First-principles data

Q: What does transition-state theory with Eckart tunneling on ωB97M-V//ωB97X-D3(BJ) give for the gas-phase oxidative addition RhCl(CO) + PH3 → RhH(PH2)Cl(CO) (remark: this method missed its lab check on rates; in ωB97M-V at 300 °C it's limited by collisions, so only an upper bound; needs a change of spin, so may be far slower; another path, which needs no crossing of spins, may set the rate; overstated, as the saddle lies below the reactants; may be far slower at low pressure)?
A: The common logarithm of the limiting high-pressure reaction probability per collision via the singlet route at 100 °C is 0.0, the common logarithm of the limiting high-pressure reaction probability per collision via the singlet route at 200 °C is 0.0, the common logarithm of the limiting high-pressure reaction probability per collision via the singlet route at 300 °C is 0.0 and the common logarithm of the limiting high-pressure reaction probability per collision via the singlet route at 400 °C is -0.1.

Task: estimate the transition-state theory with Eckart tunneling on ωB97M-V//ωB97X-D3(BJ) result for the gas-phase ligand exchange MoH2(EtCp)2 + Al(CH3)3 → MoH(EtCp)2(CH3) + AlH(CH3)2 (remark: not checked against measurements).
Answer: log10 of the per-collision reaction probability at 100 °C in the high-pressure limit -26.9, log10 of the per-collision reaction probability at 200 °C in the high-pressure limit -22.6, log10 of the per-collision reaction probability at 300 °C in the high-pressure limit -19.8 and log10 of the per-collision reaction probability at 400 °C in the high-pressure limit -17.8